Simulation summary

At the r2SCAN meta-GGA level, tetragonal Zr2TiAg3 (space group P4/mmm, No. 123) (in the Zr2TiZn3 lattice) shows a density of states within about 0.2 eV of the Fermi level of 0.616 states/eV per atom, a spin polarisation near the Fermi level of -5.39 % and a largest spin moment on one atom of 0.872 μB.
At the TM level, A15 V3Pt (space group Pm-3n) shows a density of states within about 0.2 eV of the Fermi level of 1.424 states/eV per atom.
At the GAM level, rhombohedral RuPt2AgAu4 (space group R-3m, No. 166) shows a density of states within about 0.2 eV of the Fermi level of 0.572 states/eV per atom, a spin polarisation near the Fermi level of -55.81 % and a largest spin moment on one atom of 2.168 μB.
At the DFT-LDA level, tetragonal LaY2Co2B2O3 (space group I4/mmm, No. 139) shows a density of states within about 0.2 eV of the Fermi level of 0.322 states/eV per atom.